Computed values

rMS-RPBEl predicts that a neutral Al monovacancy in Ba2AlTe4 in P2_1/m, monoclinic (28-atom cell) (remark: doubtful) has a near-Fermi-level density of states (DOS, window half-width ≈ 0.4 eV) of 0.659 states/eV per atom.
r2SCAN predicts that Hf4MoPd in P4/mmm, tetragonal has a near-Fermi-level density of states (DOS, window half-width ≈ 0.4 eV) of 1.138 states/eV per atom.
r2SCAN predicts that an In dopant on a Ge site in LaIr2SnGe in P4/nmm, tetragonal (1 in 8) has a near-Fermi-level density of states (DOS, window half-width ≈ 0.4 eV) of 0.545 states/eV per atom.
r2SCAN predicts that Pd substituting for Ni in TiRh2Ni in P4/mmm (1 in 8) has a near-Fermi-level density of states (DOS, window half-width ≈ 0.4 eV) of 0.837 states/eV per atom.